Simulation summary

C10H7N3S2 (No. 11) / r2SCAN+rVV10 / electron effective mass m* 3.20 mₑ
KCeGeS4 (No. 4) / r2SCAN+rVV10 / electron effective mass m* 32.00 mₑ